Hf3Co2Zn3 intermetallic (space group Cmcm) by r²SCAN → maximum atomic magnetic moment μ_max 1.14 μ_B, net magnetization 0.00 T, magnitude of the spin polarization at the Fermi level 0.00 %, ferromagnetic stabilization energy relative to the lowest competing magnetic order -27 meV per magnetic atom
Co2GaAl (space group P4/mmm) by r²SCAN → maximum atomic magnetic moment μ_max 0.64 μ_B, net magnetization 0.00 T, magnitude of the spin polarization at the Fermi level 0.00 %, ferromagnetic stabilization energy relative to the lowest competing magnetic order -34 meV per magnetic atom